Computed values

MnV2TeO7 (P-1) by r2SCAN+U → Mn-site V_zz -0.97 ×10²¹ V/m², Mn-site field-gradient asymmetry parameter 0.54, Mn NQCC (absolute value) 7.77 MHz, highest nuclear quadrupole resonance frequency of manganese 2.22 MHz, Te-site V_zz -48.1 ×10²¹ V/m², Te-site field-gradient asymmetry parameter 0.20
intermetallic Hf2WIn (P4/mmm) by r²SCAN → In-site V_zz -2.54 ×10²¹ V/m², In-site field-gradient asymmetry parameter 0.00, In NQCC (absolute value) 47.5 MHz, highest nuclear quadrupole resonance frequency of indium 7.91 MHz